Calculated properties

r²SCAN run on Y2Al3Si2 (C2/m), (010) surface, ending in Y2Al3Si2 over Y2Al3Si2 finished: tensile surface stress τ averaged over in-plane directions = 2.3 N/m
r2SCAN+U run on wolframite-type MnMoO4 (P2/c), (001) surface, ending in O over O finished: tensile surface stress τ averaged over in-plane directions = -0.3 N/m
r²SCAN run on Pt1 Si1 Sr1 (P213, no. 198), (100) surface plane, outermost layer Si, subsurface Sr finished: tensile surface stress τ averaged over in-plane directions = 0.6 N/m
r²SCAN run on As1 Y1 Zr1 (I4/mmm, no. 139), (001) surface plane, outermost layer Y, subsurface As finished: tensile surface stress τ averaged over in-plane directions = 0.4 N/m
r²SCAN run on Li2AgSn (F-43m), (110) surface, ending in Li2AgSn over Li2AgSn finished: tensile surface stress τ averaged over in-plane directions = -0.1 N/m
r²SCAN run on Hf2Ga (I4/mcm), (100) surface, ending in Hf over Ga finished: tensile surface stress τ averaged over in-plane directions = -0.6 N/m
r2SCAN+rVV10 run on KNdGeS4 (P21), (001) surface, ending in K over S (remark: 4f levels left out) finished: tensile surface stress τ averaged over in-plane directions = 0.1 N/m
r²SCAN run on Ir1 Si1 V1 (Pnma, no. 62), (001) surface plane, outermost layer V, subsurface Si finished: tensile surface stress τ averaged over in-plane directions = 0.4 N/m